DFT results

Formula  System  Method  Remark  Result
a-SiN:H with 20 at.% H (Si44N62H26 model)  reaction Si-H + H2O → Si-OH + H2 of one molecule with one Si-H bond, at one 1.48 Å bond picked for a low transition state, with the attacked Si bonded to 1 H and 3 N, and the leaving H to 1 Si, at the transition state  r2SCAN+rVV10  the glass is a bond-switching model; other bonds change too  partial charge of the attacked silicon from Bader analysis 3.04 e; QTAIM charge of the leaving H atom -0.41 e; Bader charge on the O atom of the molecule -1.39 e; transferred-H Bader charge 0.32 e
decomposition of surface-bound SiH4 to surface-bound SiH3 and H on Ru(0001) with 7.9 coadsorbed O atoms per nm²  surface cell area 1.02 nm²  optB88-vdW//rev-vdW-DF2  the same calculation in rev-vdW-DF2 missed its lab check on clean surfaces' barriers; the top lies below the separated reactants or products  reverse barrier referenced to the products adsorbed separately 0.04 eV; apparent activation energy relative to the gas-phase reactant -1.55 eV
the gas-phase dissociative ionization e⁻ + GeClBr → GeCl⁺ + Br + 2 e⁻  -  B2GP-PLYP-D3(BJ)//ωB97X-D3(BJ)  not checked against measurements  thermodynamic threshold (T = 0 K) 10.81 eV
a-InGaZnO4  O atom (bonded to 3 In and 1 Zn; 3.33 Å from the defect) at an O vacancy (charge +2; the missing O was bonded to 1 In, 1 Ga and 1 Zn; nearest metals Zn at 2.3 Å, In at 2.6 Å, Ga at 2.7 Å, Zn at 3.2 Å and In at 3.4 Å)  r2SCAN  not checked against measurements; a learned potential made the glass; without the cell's charged background, about 0.2 eV higher per unit of positive charge; with the core hole its sign may differ  ΔE_B(O 1s, initial state) with respect to the pristine-film O average -0.01 eV; initial-state contribution to the O 1s binding energy shift, referenced to the same atom with no defect present 0.20 eV